Computed values

derived from AMSET without the carriers' screening of phonons (r2SCAN's bands fitted to HSE06's, with spin-orbit coupling), and from the phonons' Boltzmann equation (r2SCAN+rVV10) run on zinc blende CdSe (F-43m) finished: peak figure of merit with electrons at 900 K for the lattice scaled from 300 K = 0.247